First-principles data

PET-OMAD-S (machine-learned potential) run on rhombohedral Sn5Si9 (space group R3m), under uniaxial strain of -2.4% in the [11-20] direction finished: energy relative to the unstrained cell = 3.988 meV/atom, uniaxial stress, positive in tension = -2.167 GPa
PET-MAD-S 1.6 (machine-learned potential) run on KLi2BN2 (space group I4/mmm), +0.5% biaxial strain in the (110) plane finished: energy relative to the unstrained cell = 0.249 meV/atom, mean in-plane stress, positive in tension = 0.716 GPa
SevenNet-l3i5 (machine-learned potential) run on tetragonal HgPt5P (space group P4/mmm), +3.6% (001) biaxial strain finished: energy relative to the unstrained cell = 30.30 meV/atom, mean in-plane stress, positive in tension = 7.710 GPa
PET-MAD-S 1.6+D3(BJ) (machine-learned potential) run on β-GaSe, -1.5% (0001) biaxial strain finished: energy relative to the unstrained cell = 4.359 meV/atom, mean in-plane stress, positive in tension = -1.972 GPa
r²SCAN run on A15 V3Si, +1% (001) biaxial strain finished: energy relative to the unstrained cell = 0.682 meV/atom, mean in-plane stress, positive in tension = 2.034 GPa
r2SCAN+D3(BJ) run on cubic Na4BrCl3 (space group Pm-3m), +3% (001) biaxial strain finished: energy relative to the unstrained cell = 11.69 meV/atom, mean in-plane stress, positive in tension = 2.011 GPa
Stillinger-Weber (force field) run on orthorhombic ZnCdSSe (space group Pmm2), under uniaxial strain of +2.4% in the [010] direction finished: energy relative to the unstrained cell = 4.167 meV/atom, uniaxial stress, positive in tension = 2.339 GPa
PET-OMat-S (machine-learned potential) run on W2S3Se, sheet, +1.5% uniaxial strain along a shortest lattice vector finished: energy relative to the unstrained cell = 2.482 meV/atom, uniaxial stress, positive in tension = 1.748 N/m